DFT results

With revPBE+D3, we obtain for Cr3Si-type V3Ge a magnetization M of 0.00 μ_B/atom. With r²SCAN+D4, we obtain for chromium carbide (Cr23C6) in Fm-3m a magnetization M of 0.06 μ_B/atom. Calculations on potassium ferrite in Pbca with rev-vdW-DF2 (remark: in its own antiferromagnetic order) yield a magnetization M of 0.00 μ_B/atom. With OFR2, we obtain for A15 Cr3Ir (remark: in its own antiferromagnetic order) a magnetization M of 0.00 μ_B/atom. With GGA-PBEsol, we obtain for Ir3Ge7-type molybdenum antimonide a magnetization M of 0.00 μ_B/atom. With BLYP, we obtain for Ba2YCu4O8 in Cmmm a magnetization M of 0.00 μ_B/atom. With BLYP, we obtain for full-Heusler Rh2MnGe (remark: in its own antiferromagnetic order) a magnetization M of 0.00 μ_B/atom. Experiment gives it a saturation moment per atom of 1.07 μB (L2_1). With HSE, we obtain for the Sc-Al compound Sc2Al in P63/mmc a magnetization M of 0.23 μ_B/atom.